According to HSEsol, RuAl2 in I4/mmm (-2.25% uniaxial strain along [110], other dimensions held) has an energy difference ΔE with respect to the unstrained lattice of 9.055 meV per atom and a stress along the uniaxial loading direction (positive for tension) of -9.615 GPa.
At the MACE-MPA-0 (machine-learned potential) level, Nb2GaC MAX phase in P63/mmc (-1.5% biaxial strain in the (0001) plane) shows an energy difference ΔE with respect to the unstrained lattice of 5.647 meV per atom and a mean in-plane stress σ_∥ (positive = tensile) of -4.184 GPa.
According to GGA-PBEsol, GeSi3Sn2 in I-4m2 ((001) plane strained biaxially by +3%) has an energy difference ΔE with respect to the unstrained lattice of 14.20 meV per atom and a mean in-plane stress σ_∥ (positive = tensile) of 2.991 GPa.
At the MEAM (force field) level, CoPt3 in C2/m (+1.2% biaxial strain in the (001) plane) shows an energy difference ΔE with respect to the unstrained lattice of 3.818 meV per atom and a mean in-plane stress σ_∥ (positive = tensile) of 3.519 GPa.
According to GFN1-xTB (tight binding), GeSi2 in Imma (uniaxially strained by -0.5% along [010]) has an energy difference ΔE with respect to the unstrained lattice of 0.203 meV per atom and a stress along the uniaxial loading direction (positive for tension) of -0.574 GPa.
At the rSCAN level, AlBN2 in P-4m2 ((001) plane strained biaxially by +2%) shows an energy difference ΔE with respect to the unstrained lattice of 9.919 meV per atom and a mean in-plane stress σ_∥ (positive = tensile) of 10.05 GPa.
According to PET-OMAD-S (machine-learned potential), Ga3Hf2Ir3Mg3Ti in Imm2 ((001) plane strained biaxially by +2.4%) has an energy difference ΔE with respect to the unstrained lattice of 4.066 meV per atom and a mean in-plane stress σ_∥ (positive = tensile) of 1.898 GPa.
According to MACE-MPA-0+D3(BJ) (machine-learned potential), ZnSeF in C2 (+2.4% biaxial strain in the (001) plane) has an energy difference ΔE with respect to the unstrained lattice of 3.556 meV per atom and a mean in-plane stress σ_∥ (positive = tensile) of 1.108 GPa.
According to GGA-PBEsol, AlIrMnTa in F-43m (uniaxially strained by +1.5% along [111]) has an energy difference ΔE with respect to the unstrained lattice of 3.160 meV per atom and a stress along the uniaxial loading direction (positive for tension) of 4.846 GPa.
At the GFN1-xTB (tight binding) level, GeSi2Sn in Cm (uniaxially strained by -0.5% along [010]) shows an energy difference ΔE with respect to the unstrained lattice of 0.123 meV per atom and a stress along the uniaxial loading direction (positive for tension) of -0.333 GPa.
According to GFN1-xTB (tight binding), 4H-CSi (+1% biaxial (10-10) strain at constant perpendicular cell length) has an energy difference ΔE with respect to the unstrained lattice of 3.511 meV per atom and a mean in-plane stress σ_∥ (positive = tensile) of 4.884 GPa.
According to PET-OMat-S (machine-learned potential), Mg3O4Zn in C2/m (+1.6% biaxial (010) strain at constant perpendicular cell length) has an energy difference ΔE with respect to the unstrained lattice of 5.719 meV per atom and a mean in-plane stress σ_∥ (positive = tensile) of 5.636 GPa.
According to GFN1-xTB (tight binding), Ga2GeO4 in Ama2 (+2% biaxial (010) strain at constant perpendicular cell length) has an energy difference ΔE with respect to the unstrained lattice of 6.202 meV per atom and a mean in-plane stress σ_∥ (positive = tensile) of 3.062 GPa.
At the GGA-PBEsol level, 8H-ZnS in P63mc (-0.8% biaxial strain in the (11-20) plane) shows an energy difference ΔE with respect to the unstrained lattice of 1.061 meV per atom and a mean in-plane stress σ_∥ (positive = tensile) of -1.103 GPa.
At the WC level, AgAlS2 in P3m1 (-2.4% biaxial strain in the (11-20) plane) shows an energy difference ΔE with respect to the unstrained lattice of 11.98 meV per atom and a mean in-plane stress σ_∥ (positive = tensile) of -4.416 GPa.
At the r²SCAN level, CdMg3Te4 in P-43m (uniaxially strained by -1.5% along [111]) shows an energy difference ΔE with respect to the unstrained lattice of 1.227 meV per atom and a stress along the uniaxial loading direction (positive for tension) of -0.735 GPa.